compound  symmetry  case  theory  remark  strain energy [meV/atom]
VNiCu  Imm2  +3% uniaxial strain along [001]  DFT (r2SCAN)  doubtful: it includes the strain energy of another functional's geometry  6.372